Q: What does CCSD(T)//PBE0-D3(BJ) give for the gas-phase reaction SiH2(SMe2) → SiH2 + Me2S (remark: not checked against measurements)?
A: The ΔH_diss(298 K) of the bond is 106.7 kJ mol⁻¹.